## antifluorite Li2Se in Fm-3m, (110) surface, 8.5 Å film
RPBE results
E<sub>vac</sub> − E<sub>CBM</sub>: 1.51 eV

## V<sub>2</sub>CSi (11-20) surface in R-3m, 5.7 Å thick
PET-OMAD-S (machine-learned potential) results
γ<sub>surf</sub>: 2.74 J m⁻²